Calculated properties

formula  symmetry  functional  average distance d_avg from Sr to the 13 nearest atoms [Å]
Ba1 Ni2 Si2 Sr1  Imma, orthorhombic  DFT (r2SCAN)  3.529